DFT results

TASK on r2SCAN+rVV10 geometries predicts that hexagonal 2H-WS2 (P63/mmc) with W sites 4.17% occupied by Tc (7.7×10²⁰ dopants/cm³) (3D bulk layered phase, charge-neutral ordered dopants, undoped r2SCAN+rVV10 cell, mm2 dopant site, no spin-orbit) (remark: not checked against measurements; another form is close in energy, and other methods may prefer it) has a mean energy of the lowest majority-spin Tc d level in the conduction band above the valence band edge of 1.42 eV, a bottom edge of the lowest Tc d level (majority spin) in the CB relative to the VBM of 1.19 eV, a top of the lowest Tc d level in the majority-spin channel of the conduction band above the valence band maximum of 1.52 eV, an occupation of the lowest conduction-band Tc d level in the majority spin channel of 0.0 % and a Tc site-projected fraction of the lowest majority-channel Tc d-like CB state of 30 %.